Simulation summary

[r2SCAN on HSE06 geometries] zinc-blende GaAs (space group F-43m), Sn on Ga's site next to a vacancy of As, charge +1, spin 1/2, about Cs symmetry, nucleus: As with 4 Ga at 2.44 to 2.48 Å, 2.48 Å from the atom with the most spin, mean of 2 alike (remark: this charge is never the stable one; the sign means little, as η is near 1): quadrupole coupling constant e²qQ/h of ⁷⁵As = 18.1 MHz